Simulation summary

ordered Ta0.5Nb0.5N (Pc, #7) / DFT-PBE / bulk modulus B 325 GPa
CoNi3O6 (cobalt nickel oxide) (R3, #146) / SevenNet-l3i5 (machine-learned potential) / bulk modulus B 183 GPa
ordered Si0.5Sn0.5 (Fm-3m, #225) / PET-OMAD-S (machine-learned potential) / bulk modulus B 73 GPa
WRuO4 (tungsten ruthenium oxide) (P-421m, #113) / DFT-PBEsol / bulk modulus B 290 GPa
ScGaO3 (scandium gallium oxide) (C2/m, #12) / SevenNet-l3i5 (machine-learned potential) / bulk modulus B 144 GPa
ordered Mg0.25Cd0.5Zn0.25O (Amm2, #38) / DFT-PBE / bulk modulus B 98 GPa
WV3O8 (tungsten vanadium oxide) (Pmm2, #25) / PET-OMat-S (machine-learned potential) / bulk modulus B 103 GPa
intermetallic NiCuAl (P3m1, #156) / EAM (force field) (remark: doubtful: it relaxed to a cell whose proportions differ from the given one's by over 8%) / bulk modulus B 67 GPa
ordered Ta0.75Nb0.25P (C2, #5) / MACE-MPA-0 (machine-learned potential) / bulk modulus B 212 GPa
intermetallic Ta2Ga3 (P4/m, #83) / PET-OMat-S (machine-learned potential) / bulk modulus B 136 GPa
SnPtS2Te2 (P2/m, #10) / optB88-vdW / bulk modulus B 33 GPa
ordered Sc0.5In0.5N (P4/mmm, #123) / PW91 / bulk modulus B 182 GPa
Cd4S3O (Pm-3m, #221) / DFT-PBEsol / bulk modulus B 92 GPa
ordered SrSe0.25S0.75 (Pm-3m, #221) / SevenNet-l3i5+D3(BJ) (machine-learned potential) / bulk modulus B 50 GPa
beta-tin(IV) nitride / PET-MAD-S 1.6+D3(BJ) (machine-learned potential) / bulk modulus B 118 GPa; vs lab value: Sn3N4 (γ, spinel, Fd-3m): bulk modulus = 149 GPa (equation of state)
ordered Cd0.2Mg0.6Zn0.2O (Cm, #8) / SevenNet-0 (machine-learned potential) / bulk modulus B 111 GPa
Si3Ge5 (P-43m) / GFN1-xTB (tight binding) / bulk modulus B 74 GPa
Pt2Pd4Si3 (platinum palladium silicide) (Amm2, #38) / SevenNet-l3i5 (machine-learned potential) / bulk modulus B 193 GPa
ordered Mg0.5Zn0.5Al2O4 (F-43m, #216) / MACE-MPA-0 (machine-learned potential) / bulk modulus B 192 GPa
Al4As3P (Pm-3m) / DFT-PBE / bulk modulus B 86 GPa
Ca4InAuN2 (Amm2) / PET-OMAD-S (machine-learned potential) / bulk modulus B 53 GPa
zirconium(IV) nitride (Zr3N4) (I-43d, #220) / DFT-PBEsol / bulk modulus B 113 GPa; vs lab value: Zr3N4 (cubic (c-Zr3N4), I-43d): bulk modulus = 219 GPa
In4Sb2AsP (P-42m) / PBE+D3(BJ) / bulk modulus B 49 GPa
SnPbGe2Se2S2 (P1, #1) / SevenNet-0 (machine-learned potential) / bulk modulus B 24 GPa